Calculations on a surface Ru atom (bonded to H and 9 Ru, and to C of the adsorbate; level with the adsorbate-free surface's top heavy atom; one of 4 alike) beside intact adsorbed RuCp2 on bare Ru(0001) slab (areal coverage of 0.99 per square nanometer) with r²SCAN+rVV10 (remark: partly dissociated, with a bond stretched by over 18%; at best metastable, as a reacted form is lower) yield a bond length Ru-H of 1.81 Å, a shortest bond length Ru-Ru of 2.59 Å, a longest bond length Ru-Ru of 2.76 Å and a bond length Ru-C (to the adsorbate) of 2.13 Å.